Simulation summary

crystal; case; functional; remark; result; lab value
interstitial O in amorphous Ga-Zn oxide (Ga:Zn = 1:2); at a site where it rests at charge 0 as a peroxide ion, with O bonded to Zn at 1.97 Å, Zn at 2.04 Å, Zn at 2.20 Å, and O bonded to Zn at 2.01 Å, Ga at 2.20 Å, Zn at 2.50 Å, Fermi level at the conduction band minimum, against ½O2; HSE06 (relaxed in HSE06); "a learned potential made the glass; not checked against measurements, and a related check on crystals missed; one site in one model; includes a lasting rearrangement of the glass"; formation energy (charge -2) -1.45 eV; -
a-In-Ga-O (cation ratio In:Ga = 2:1); "O atom (bonded to 1 In and 2 Ga; 3.72 Å from the defect) at interstitial H (charge -1; as a hydroxyl; nearest metals Ga at 2.4 Å, In at 2.6 Å, In at 2.6 Å, Ga at 2.8 Å and In at 2.9 Å)"; LAK on r²SCAN geometries; "such values missed their lab check; a learned potential made the glass; metals trap two of the electrons, and in HSE06 such forms are almost never as stable as charge +1"; quadrupole coupling C_Q of ¹⁷O 4.81 MHz; -
SiN(CH3)2(ads) + H(ads) → HN(CH3)2(ads) + Si(ads) on Si-terminated tetragonal WSi2(112); -; r²SCAN+rVV10//rev-vdW-DF2; "the same calculation in rev-vdW-DF2 missed its lab check; the saddle is only one stage's, and another may be higher; DFT didn't follow the whole path"; activation barrier from the separately adsorbed reactants 1.19 eV; -
Ge-I; Mn substitutional (Mn_{Ge}), net spin 3 μB at charge 0 and 4 μB at charge -1; HISS; "may be a broken-symmetry spin state; this method missed its lab check"; "transition level above valence band (0/-1) 0.23 eV; transition level below conduction band (0/-1) 0.83 eV"; Ge (Fd-3m): defect level above the valence band = 0.16 eV (for Mn, deep acceptor), defect level below the conduction band = 0.37 eV (for Mn, acceptor, Hall and photoconductivity)
m-Hf0.5Zr0.5O2 (-111) slab in vacuum (P21/c, 5 cation layers); Hf and Zr in alternate planes, bare; r²SCAN+rVV10; not checked against measurements; "effective coordination number in cation layer 1 (counted from the surface, mean of both faces) 5.8; effective coordination number in cation layer 2 (counted from the surface, mean of both faces) 6.8; effective coordination number in cation layer 3 (counted from the surface, mean of both faces) 6.7"; -
polar dissociation of an isolated RuO4 molecule to RuO3⁺ and O⁻ by electron impact; -; PBE0-D3(BJ)//ωB97X-D3(BJ); "not checked against measurements; the double hybrid and the other functionals disagree"; thermochemical threshold energy at 0 K 13.26 eV; -
gaseous AlH3(AsH3); name: (arsine)trihydridoaluminium; ωB97M-V without VV10//ωB97X-D3(BJ); not checked against measurements; mean static electronic polarizability 10.2 Å³; -
B-O5Ta2; K in an interstitial position (K_{i}); r2SCAN; a lower state may be missing; "unpaired electrons (charge +1) 0.0; unpaired electrons (charge 0) 1; local moment on the K atom (charge 0, in its PAW sphere) 0.01 μB"; -